Calculated properties

compound, space group, system, method, remark, result
LaO₆ScY₂, #8, "(010) face, 3.7 Å thin film", r2SCAN+D3(BJ), -, electron affinity 1.18 eV
Al₂As₃In₆P₅, #1, "N-for-P substitution (site 3 of 5), site fraction 1/10", hybrid DFT (HSE06), doubtful: it includes the strain energy of another functional's geometry, substitution energy 1.44 eV
UIrSi3, I4mm, "(100) surface, 4.1 Å film", DFT (r2SCAN), doubtful, work function 4.57 eV
RuZr₅, #123, "neutral missing Ru atom, cell size N_atoms = 24", r2SCAN-L, "doubtful: the average over energy may be far from the value at the Fermi level itself, and can even change the other way", density of states within about 0.4 eV of the Fermi level 1.189 states/eV per atom
Pd₇Pt₃, #12, "(100) face, 20.6 Å thin film", r2SCAN+SOC, -, work function 4.99 eV
CdMgTe₃Zn, #44, "(010) face, 6.7 Å thin film", DFT (PBEsol), -, electron affinity 3.62 eV
GaScInN3, Cc, -, DFT (r2SCAN), -, volume 13.8 Å³ per atom
Al₃BN₂P₂, #156, "(112̄0) face, 4.9 Å thin film", HSE12s, -, calculated smallest direct gap 2.179 eV
Y3IrO, Cmcm, "(100) surface, 3.7 Å film", DFT (r2SCAN), doubtful, density of states within about 0.2 eV of the Fermi level 0.774 states/eV per atom
IrTa₃, #223, "Ti-for-Ta substitution, site fraction 1/24", DFT (r2SCAN), doubtful, substitution energy -0.22 eV
In₃Mg₂Rh, #51, "neutral Mg on the Rh site, cell size N_atoms = 24", DFT (r2SCAN), -, density of states within about 0.4 eV of the Fermi level 0.284 states/eV per atom
K2YSbS4, P2/m, "neutral Sb-on-S antisite (next to 2 Sb and 1 Y), 32-atom cell", r2SCAN+D3(BJ), -, net spin moment of the cell 0.997 μB; largest spin moment on one atom 0.160 μB
KInH, R-3m, "neutral K vacancy, 24-atom cell", hybrid DFT (HSE06), -, calculated gap between filled and empty levels 0.000 eV
Si₃Ti₁₃, #25, "neutral missing Si atom (site 1 of 3), 32-atom host supercell, Si-rich regime", hybrid DFT (HSE06), doubtful: it includes the strain energy of another functional's geometry, formation energy 4.27 eV
AgCu₂FePd₅, #42, -, DFT (PBEsol), -, density 10.99 g/cm³; mean distance to the nearest neighbour 2.573 Å; lattice constant a 3.933 Å; lattice constant b 11.63 Å; lattice constant c 10.87 Å; mean distance from Pd to its 12 nearest neighbours 2.718 Å
InRu₂Ta, #123, "(110) face, 4.5 Å thin film", PET-MAD-S 1.6 (machine-learned potential), -, surface energy 2.19 J/m²
AuCuIn, #139, -, PET-MAD-S 1.6 (machine-learned potential), -, volume 17.8 Å³ per atom
CoIn₂, -, "(101) surface slab, thickness ≈ 8 Å", DFT-LDA, -, density of states within about 0.2 eV of the Fermi level 0.894 states/eV per atom
La8SiSb5, I-4, "neutral La interstitial, 28-atom cell, from the pure elements", r2SCAN+SOC, doubtful: it includes the strain energy of another functional's geometry, formation energy 2.17 eV
Mg2Sc2Pd5Pt7, I-42m, -, DFT-LDA, doubtful: it includes the strain energy of another functional's geometry, formation energy -0.78 eV per atom
c-BN, -, "F-for-N substitution, site fraction 1/16", DFT (r2SCAN), -, reflectance at 589 nm 25.55 %; extinction coefficient at 589 nm 1.219; refractive index at 193 nm 2.188; extinction coefficient at 193 nm 0.065
Ca2Rh3Pt, R-3m, "Ag substituting for Rh, 1 in 12", optB88-vdW, doubtful: it includes the strain energy of another functional's geometry, substitution energy 0.22 eV
In4Ga3As7, P1, "neutral In vacancy (site 4 of 4), 28-atom cell", DFT (r2SCAN), -, mean outward shift of the defect site's first shell of neighbours -0.318 Å; largest shift of a host atom 0.351 Å
CN₂Nb₃, #187, -, r2SCAN+D3(BJ), -, density of states within about 0.4 eV of the Fermi level 0.382 states/eV per atom